Interstitial zinc (Znᵢ) diffusion in clinopyroxene ZnSiO₃ (ion charge: 2, path: the easiest) was studied in HSE06 on a learned potential's paths, where its migration energy barrier equals 0.81 eV.

In migration by the vacancy mechanism in BeO (wurtzite, on Be's site, paired with a vacancy of Be, charge -1) was studied in RPA+ on HSE06's orbitals (remark: this method missed its lab check), where its diffusion barrier in the (0 0 1) plane equals 2.20 eV.